We ran PBEsol on a Mn substitutional on Ni in NiAl (nickel monoaluminide) in Cmmm (under +1.6% of biaxial strain in the (110) plane, 6.25% Mn) and found that its lattice constant a is 4.010 Å, its lattice constant b is 4.113 Å, its lattice constant c is 2.909 Å, its mean distance from the doped site to its 8 nearest neighbours is 2.492 Å and its change in volume per atom is 0.107 %.

When a N substitutional on S (next to 3 Zr) in ZrHfS2Se2 in P3m1 (1 in 8) is calculated with PBE+D3(BJ), the lattice constant a is 3.633 Å, the mean distance from the doped site to its 3 nearest neighbours is 2.063 Å and the change in volume per atom is -1.830 %.

When L10 PtPd is calculated with r2SCAN, the lattice constant a is 2.768 Å and the lattice constant c is 3.930 Å.

We ran PBE on TlCsBr3 in Pm-3m and found that its lattice constant a is 5.867 Å, its density is 4.745 g/cm³, its mean distance to the nearest neighbour is 3.176 Å and its mean distance from Br to its 2 nearest neighbours is 2.933 Å.